Simulation summary

At the r2SCAN level, grain-boundary S in bcc W, S3 (111)[1-10] symmetric tilt boundary (one impurity atom per 0.70 nm²) (remark: only its sign was checked against measurements) shows a Rice-Wang change in the work of separation per solute atom (negative if embrittling) (solute at its most stable site on either fracture surface) of -2.17 eV and a change in the work of separation per area (solute at its most stable site on either fracture surface) of -0.50 J/m².